Computed values

hexagonal lithium iodide by derived from the RPA on a second structure type (on r²SCAN's orbitals) -> abs(ΔE_RPA) relative to the B1 phase 16 meV atom⁻¹